DFT results

Task: estimate the HSE06 + SOC result for electrons in Ba4HfO6 in R-3c.
Answer: Seebeck coefficient at 900 K (doping 1e+18 per cm³) -767 μV/K, Seebeck coefficient at 900 K (doping 1e+19 per cm³) -568 μV/K, Seebeck coefficient at 900 K (doping 1e+20 per cm³) -370 μV/K and Seebeck coefficient at 900 K (doping 1e+21 per cm³) -176 μV/K

Task: estimate the r²SCAN+rVV10 result for Mn2Se3S in Pm (at 600 K).
Answer: median speed (heat carriers along the best direction) 2.1 km/s and median lifetime (heat carriers along the best direction) 8.6 ps

Task: estimate the r2SCAN result for LuAlO3 (LuAP) in #167 (remark: has imaginary modes).
Answer: most imaginary phonon frequency -74 cm-1, highest phonon frequency 793 cm-1 and highest longitudinal phonon frequency at gamma 793 cm-1

Q: What does r2SCAN give for CuCrGeS4 in #74 (at T = 300 K)?
A: The lattice thermal conductivity within one 100 nm grain (a) is 4.2 W/(m K), the lattice thermal conductivity within one 100 nm grain (b) is 4.1 W/(m K) and the lattice thermal conductivity within one 100 nm grain (c) is 3.9 W/(m K).

Task: estimate the r²SCAN+U result for KTl2MoF6 in #225.
Answer: energy of formation -2.52 eV per atom

Q: What does HSE06 give for Al2TeS4 in I4/m?
A: The electronic permittivity is 6.09, the refractive index is 2.47, the birefringence is 0.533, the reflectance below the gap is 0.179 and the electronic polarisability is 25.2 Å³ per formula unit.

Task: estimate the r²SCAN+U result for WO2 (tungsten dioxide) in #225.
Answer: magnetisation 0.77 T

Task: estimate the r2SCAN result for Ba2Al6O11 in #58.
Answer: electronic permittivity 3.01, ionic permittivity 7.05, refractive index 1.73, birefringence 0.023, reflectance below the gap 0.072 and electronic polarisability 22.8 Å³ per formula unit

Task: estimate the r²SCAN + SOC result for mobile holes (h⁺) in Hf7TiO16 in #2.
Answer: Seebeck coefficient at 900 K (doping 1e+18 per cm³) 774 μV/K, Seebeck coefficient at 900 K (doping 1e+19 per cm³) 575 μV/K, Seebeck coefficient at 900 K (doping 1e+20 per cm³) 377 μV/K and Seebeck coefficient at 900 K (doping 1e+21 per cm³) 178 μV/K

Task: estimate the r2SCAN result for ScGa7N8 in #8.
Answer: highest mode slope 3.9 cm-1/GPa, highest mode Gruneisen parameter 1.03, least Gruneisen parameter of modes from 50 cm-1 -0.5 and bulk modulus 187 GPa

Task: estimate the r2SCAN result for YVO2(SeO3)2 in #39.
Answer: nearest neighbours (V–O) 1.60 Å, nearest neighbours (Se–O) 1.71 Å and nearest neighbours (Y–O) 2.31 Å

Q: What does r²SCAN + SOC give for niobium trisulfide-I in #2 (remark: The undoped crystal's own electrons and holes change the coefficient by 10 μV/K or more up to 10¹⁹ per cm³ at 600 K and up to 10²⁰ at 900 K, and the second set's often at heavier doping and lower temperature too. Those values, of which some even have their sign reversed, hang on the gap, and on giving electrons and holes the same relaxation time. r2SCAN usually makes a gap too narrow. HSE06 gives these bands a gap of 1.09 eV)?
A: The undoped Seebeck coefficient (third, 300 K) is 519 μV/K, the undoped Seebeck coefficient (third, 600 K) is 344 μV/K and the undoped Seebeck coefficient (third, 900 K) is 280 μV/K.